Calculated properties

| Compound | Space group | Case | Theory | Remark | Result |
|---|---|---|---|---|---|
| HfSiO4 | I41/amd | F on O's site next to interstitial H, charge -1, spin 1/2, about C1 symmetry, nucleus: O with 1 Si at 1.67 Å and 2 Hf at 2.09 to 2.14 Å, 4.73 Å from the atom with the most spin | HSE06 | this charge is never the stable one | a_iso(¹⁷O) -8.57 MHz; ¹⁷O anisotropic HFCC A_aniso (A∥ = A_iso + 2A_aniso) -0.93 MHz; ¹⁷O quadrupolar coupling constant CQ 2.59 MHz; nuclear quadrupole coupling asymmetry η 0.58; Voronoi spin population of the atom 0.006 electrons; s contribution to the site's PAW-sphere spin magnetisation 0.001 electrons |
| alpha-Al2O3 | - | Ca_Al-Vac_O pair, charge 0, spin 1/2, about C1 symmetry, nucleus: O with 4 Al at 1.91 to 1.97 Å, 4.22 Å from the atom with the most spin | r2SCAN on HSE06 geometries | in a test radical the isotropic part was over 25% off the all-electron value | a_iso(¹⁷O) -29.7 MHz; ¹⁷O anisotropic HFCC A_aniso (A∥ = A_iso + 2A_aniso) -4.57 MHz |
| monoclinic ZrO2 | - | Ag_Zr defect, charge +2, spin 1/2, about C1 symmetry, nucleus: O with 3 Zr at 2.17 to 2.24 Å, with the most spin | DD-PBE0 on HSE06 geometries | a lower, rearranged state exists | a_iso(¹⁷O) -44.0 MHz; ¹⁷O anisotropic HFCC A_aniso (A∥ = A_iso + 2A_aniso) -118 MHz; ¹⁷O quadrupolar coupling constant CQ -12.9 MHz; Voronoi spin population of the atom 0.777 electrons |
| o-HfO2 | Pca2_1, orthorhombic | Y_Hf-H_i pair, charge -1, spin 1/2, about C1 symmetry, nucleus: O with 1 H at 1.53 Å, 2 Hf at 2.07 to 2.14 Å and 1 Y at 2.19 Å, 1.53 Å from the atom with the most spin | PBEsol on HSE06 geometries | this charge is never the stable one; the electron may be partly the host's own | a_iso(¹⁷O) -103 MHz; ¹⁷O anisotropic HFCC A_aniso (A∥ = A_iso + 2A_aniso) -38.9 MHz; ¹⁷O quadrupolar coupling constant CQ -3.84 MHz; Voronoi spin population of the atom 0.244 electrons |
| rutile (TiO2) | - | Re_Ti defect, charge 0, spin 3/2, about D2h symmetry, nucleus: O with 3 Ti at 1.92 to 2.00 Å, 4.62 Å from the atom with the most spin, mean of 4 alike | HSE06 | - | a_iso(¹⁷O) -0.18 MHz; ¹⁷O anisotropic HFCC A_aniso (A∥ = A_iso + 2A_aniso) -0.16 MHz; Voronoi spin population of the atom 0.001 electrons; site-projected net spin of p character (PAW sphere) 0.001 electrons |
| HfZrO4 | Pc | Ta on Hf's site next to Y on Zr's site, polar orthorhombic phase, Hf and Zr in alternate (001) planes, charge -1, spin 1/2, about C1 symmetry, nucleus: O with 1 Ta at 2.09 Å, 2 Zr at 2.13 to 2.25 Å and 1 Hf at 2.28 Å, 2.09 Å from the atom with the most spin | HSE06 | - | a_iso(¹⁷O) 2.22 MHz; ¹⁷O anisotropic HFCC A_aniso (A∥ = A_iso + 2A_aniso) -2.69 MHz; ¹⁷O quadrupolar coupling constant CQ -1.57 MHz; nuclear quadrupole coupling asymmetry η 0.62; Voronoi spin population of the atom 0.025 electrons; site-projected net spin of p character (PAW sphere) 0.001 electrons |
| rock salt MgO | - | B_Mg-H_i pair, charge +1, spin 1/2, about Cs symmetry, nucleus: O with 1 B at 1.51 Å and 5 Mg at 2.10 to 2.38 Å, 1.51 Å from the atom with the most spin, mean of 2 alike | PBEsol on HSE06 geometries | this charge is never the stable one | a_iso(¹⁷O) -41.0 MHz; ¹⁷O anisotropic HFCC A_aniso (A∥ = A_iso + 2A_aniso) -8.99 MHz; ¹⁷O quadrupolar coupling constant CQ -4.15 MHz; Voronoi spin population of the atom 0.056 electrons |
| rutile GeO2 | - | Ir_Ge defect, charge 0, spin 1/2, about D2h symmetry, nucleus: O with 2 Ge at 1.86 to 1.89 Å and 1 Ir at 1.97 Å, 1.97 Å from the atom with the most spin, mean of 4 alike | HSE06 | - | a_iso(¹⁷O) -3.02 MHz; ¹⁷O anisotropic HFCC A_aniso (A∥ = A_iso + 2A_aniso) -5.99 MHz; ¹⁷O quadrupolar coupling constant CQ 8.28 MHz; nuclear quadrupole coupling asymmetry η 0.14; Voronoi spin population of the atom 0.031 electrons; site-projected net spin of p character (PAW sphere) 0.023 electrons |